Q: What does r2SCAN on r2SCAN+rVV10 geometries give for the reaction Ge-Ge + HCl → Ge-Cl + H-Ge of one molecule with one Ge-Ge bond in glassy GeSe (at one 2.52 Å bond picked as typical, with the attacked Ge bonded to 4 Ge, and the leaving Ge to 2 Se and 2 Ge at angles of 85°, 114° and 120° to the bond) (remark: the same calculation in r2SCAN+rVV10 missed its lab check on reaction energies; a learned potential made the glass; other bonds change too)?
A: The reaction energy relative to the gas-phase molecule and the pristine glass (negative = exothermic) is 1.56 eV.

Task: estimate the DFT (PBEsol) result for the Co impurity on the (0001) surface of Ru (ruthenium) in P6$_3$/mmc, No. 194 (unreconstructed, with the B step (close-packed, with a triangular microfacet), on the vicinal (01-19) surface with terraces 10.5 Å wide on average, between A and B steps in turn, one Co per 8.1 Å of step, with Co as an adatom on the terrace, in an hcp hollow) (remark: converged only to about 0.04 eV).
Answer: change in work function (Φ − Φ$_{clean}$) -0.14 eV

Q: What does DD-PBE0 on HSE06 geometries give for cadmium replacing silicon in α-quartz silica (charge +2, spin 2, about C2 symmetry, nucleus: O with 2 Si at 1.59 to 1.63 Å, 2.49 Å from the atom with the most spin, mean of 2 alike) (remark: a lower, rearranged state exists; the ground state is unsure)?
A: The isotropic ¹⁷O hyperfine constant A$_{iso}$ is -2.40 MHz, the axial component of the ¹⁷O hyperfine tensor, (A∥ − A$_{iso}$)/2 is -2.15 MHz, the C$_Q$(¹⁷O) is -4.80 MHz and the net spin within the atom's Voronoi cell is 0.042 electrons.

Task: estimate the transition-state theory on r2SCAN+rVV10 result for the reaction TiCl4 → TiCl3* + Cl* (dissociative adsorption) on clean (111) surface of Ag (1.15 nm² cell) (remark: this method missed its lab check on barriers; a structure isn't fully relaxed).
Answer: log10 k$_{ads}$→TS (k in s⁻¹) at 100 °C 6.6, log10 k$_{ads}$→TS (k in s⁻¹) at 200 °C 7.8, log10 k$_{ads}$→TS (k in s⁻¹) at 300 °C 8.5 and log10 k$_{ads}$→TS (k in s⁻¹) at 400 °C 9.0

Task: estimate the rev-vdW-DF2 result for an ordered monolayer of the carboxylic acid C3H6O2 (R-COOH → RCOO* + ½ H2, R = ethyl) on (110) face of bare tantalum (3.72 molecules per nm², 2 per cell) (remark: not checked against measurements).
Answer: work function of the bare surface 5.00 eV

Task: estimate the r2SCAN ΔSCF on r2SCAN+rVV10 geometries result for a C atom (bonded to H and 2 C; one of 3 alike) of intact adsorbed pyridine on non-crystalline Ta$_2$O$_5$ carrying 4.7 OH per nm² of surface (coverage 0.79 per nm²) (remark: its lab check passed, but had no case like this; one small patch, and a learned potential made the glass; the surface is metastable, as it has a lower form).
Answer: C 1s binding energy (referenced to the vacuum level of the adsorbate-free surface, calibrated to one measured line) 289.98 eV

Q: What does r2SCAN meta-GGA give for a free-standing 0.76 nm thick (10-10) film of Ni2Al3 in P-3m1 (7 atomic layers, both faces Al-terminated) (remark: not checked against measurements)?
A: The per-atom excess energy E$_{exc}$ vs. bulk (0 K, extra atoms vs. Al metal) is 0.353 eV per atom and the E$_{excess}$/A$_{nominal}$ at 0 K (surplus atoms vs. metallic Al) is 1.60 J m-2.

Task: estimate the r2SCAN with HSE06 band edges result for cerium replacing zinc in MgO$_2$Zn in Pmc2$_1$, No. 26 (an ordered alloy) (remark: an unsure finite-size correction; such peaks were too low in GaN; not checked against measurements).
Answer: peak emission energy E$_{em}$ for hole capture at charge +1 (if radiative) 1.28 eV

Task: estimate the PBEsol on HSE06 geometries result for the carbon-yttrium pair (C$_\text{Al}$–Y$_\text{Al}$) in α-alumina (charge +2, spin 1/2, about C1 symmetry, nucleus: O with 3 Al at 1.82 to 2.01 Å, with the most spin).
Answer: isotropic ¹⁷O hyperfine constant A$_{iso}$ -20.9 MHz, axial component of the ¹⁷O hyperfine tensor, (A∥ − A$_{iso}$)/2 -76.1 MHz, C$_Q$(¹⁷O) -6.98 MHz and net spin within the atom's Voronoi cell 0.483 electrons

Q: What does RPBE give for the Σ51 (551)[1-10] symmetric tilt grain boundary in fcc Cu (pulled along its normal at 0 K with the lateral lattice held, 48-site bicrystal 2.5 Å across at its narrowest with boundaries 12 Å apart, 450 eV cutoff) (remark: not checked against measurements; a rearranged structure's, as its atoms slid first; usually a few % past an instability)?
A: The ideal strength in tension, taken as the highest normal stress is 14.5 GPa.

Q: What does r2SCAN meta-GGA give for Ar at a vacancy trap on the Os sublattice of AlOs in Pm-3m, No. 221 (Ar next to 8 Al and 6 Os) (remark: not checked against measurements; the small cell strains the interstitial, raising its energy)?
A: The binding energy E$_b$ between the vacancy and the Ar interstitial (zero-point vibrations omitted, positive if binding is favourable) is 6.56 eV and the E$_{bind}$(Ar_i–vacancy) incl. ZPE (attraction positive) is 6.58 eV.

Q: What does PBEsol ΔSCF on r2SCAN+rVV10 geometries give for a C atom (in C4H8O; bonded to 3 H and C) of reacted butanal (turned into C4H9O2 (with OH from the slab, on Ti)) on OH-terminated anatase TiO$_2$(001) (4.7 terminal OH nm⁻²) (coverage 0.78 per nm²) (remark: not checked against measurements; the real surface's full reconstruction is left out; other products may be lower)?
A: The core-level C 1s binding-energy shift (relative to C bonded to 3 H and C in gaseous butanal) is -0.86 eV.

Task: estimate the rev-vdW-DF2 result for the reaction PtO(MeCp)* → PtO* + (MeCp)* on Pt(111) (remark: this method missed its lab check; an adsorbate's ring lies on the surface, and has nearly left its metal; the barrier may be far too high, as the path may not begin at the reactant's lowest pose).
Answer: activation barrier relative to the adsorbed reactant 0.67 eV

Task: estimate the r2SCAN + one-dimensional multiphonon theory with HSE06 coupling result for the gold-selenium pair (Au$_\text{Si}$–Se$_\text{Si}$) in Si (silicon) (net spin 1 μB at charge 0 and 0 μB at charge -1) (remark: the carrier changes its orbital on the way; such values missed their lab check badly, and real capture can be far faster).
Answer: direct multiphonon electron capture cross-section at 300 K, charge state 0 3.1e-16 cm²

Q: What does PBEsol ΔSCF on r2SCAN+rVV10 geometries give for a surface Si atom (bonded to 2 Si and 4 Ti, and to Si of the adsorbate; 0.1 Å above the adsorbate-free surface's top heavy atom) beside reacted SiMe3F (split into C3H9Si (on Si and Ti) and F (on Ti)) on TiSi$_2$(001) (Strukturbericht C54, clean surface) (coverage 0.64 per nm²) (remark: its lab check passed, but had no case like this; the thin slab distorts; the surface is metastable, as it has a lower form; other products may be lower)?
A: The Si 2p3/2 BE (vs. E$_F$, one-point calibration to experiment) is 99.26 eV and the Si 2p3/2 CLS relative to the substrate component is 0.10 eV.

Q: What does r2SCAN-D4/SMD//B3LYP-D4 with 12 explicit outer waters give for the aqueous equilibrium [MoO(OH)3(H2O)] + C2H2O4 ⇌ [MoO(C2O4)(OH)(H2O)2] + H2O (ligand, in any protonation state: oxalate) (remark: not checked against measurements, and ωB97M-V/SMD's mean absolute error on binding constants is 2.5 log units)?
A: The log10(K$_{eq}$) at T = 25 °C is 6.3.